Crystal & Symmetry & Case & Functional & Result \\
\hline
KO2Cl & No. 63 & Se dopant on a Cl site (SeCl), 1 of 8 replaced & r2SCAN+D3(BJ)-ATM & net spin magnetic moment per cell 1 Bohr magnetons \\
KNbO3 & P4mm & C substituting for O (next to 1 Nb), 1 in 18 & DFT-PBEsol & net spin magnetic moment per cell 2 Bohr magnetons; largest single-site spin moment (m_max) 1.041 Bohr magnetons \\